Computed values

transition-state theory on optB88-vdW//r2SCAN+rVV10 run on methylated a-SiO2 representing SiOCH, with surface densities of 2.8 nm⁻² for Si-CH3 and 1.4 nm⁻² for OH, reaction O-[C3H9Si]* + Ru(EtCp)(NC4H4) → O-Ru(NC4H4)* + [C3H9Si]EtCp (Ru(EtCp)(NC4H4) = (ethylcyclopentadienyl)(pyrrolyl)ruthenium) at a full inhibitor layer of (dimethylamino)trimethylsilane (bound by SiMe3(NMe2) + H* → SiC3H9* + C2H7N; 0.7 per nm²), 1.45 nm² cell, gas at 10 Pa (remark: not checked against measurements; a higher saddle may lie on the way; from a constrained structure, not a true saddle; one patch of a glass that a learned potential made; the slab may have a lower form; with estimated vibrations) finished: log10 of the net rate per site in s⁻¹, ignoring competing reactions (150 °C) = -45.0, log10 of the net rate per site in s⁻¹, ignoring competing reactions (250 °C) = -36.8, log10 of the net rate per site in s⁻¹, ignoring competing reactions (350 °C) = -31.2